magnesium chromium tin selenide (MgCr2SnSe6) [R3], T = 300 K by r2SCAN meta-GGA => 50% quantile of the κL-weighted phonon frequency distribution 43 cm^-1, 90% quantile of the κL-weighted phonon frequency distribution 102 cm^-1
calcium magnesium titanium oxide (CaMg2Ti2O7) [Cmc2_1], T = 300 K by r2SCAN meta-GGA => 50% quantile of the κL-weighted phonon frequency distribution 80 cm^-1, 90% quantile of the κL-weighted phonon frequency distribution 252 cm^-1
molybdenum germanide (Mo5Ge3) [I4/mcm], T = 600 K by r2SCAN meta-GGA => 50% quantile of the κL-weighted phonon frequency distribution 85 cm^-1, 90% quantile of the κL-weighted phonon frequency distribution 203 cm^-1
zircon-type lutetium(III) phosphate, T = 600 K by r2SCAN meta-GGA => 50% quantile of the κL-weighted phonon frequency distribution 70 cm^-1, 90% quantile of the κL-weighted phonon frequency distribution 176 cm^-1